PdNi in R-3m / GGA-PBEsol / density of states N(E) averaged over approximately EF ± 0.2 eV: 1.578 states/eV per atom / ⟨vF⟩: 2.955 10⁵ m/s / spin polarization near EF: -78.04 % / maximum site-projected spin moment: 0.862 μB